First-principles data

L21 Rh2CuSn
functional: G0W0@r2SCAN
hot-electron lifetime at 2 eV (G0W0): 7.2 fs
inelastic mean free path of electrons at 2 eV from one-shot GW: 7.7 nm
inelastic mean free path of electrons at 5 eV from one-shot GW: 1.6 nm
G0W0 hole lifetime at 2 eV: 3.7 fs
hole λ_inel (2 eV, G₀W₀): 0.6 nm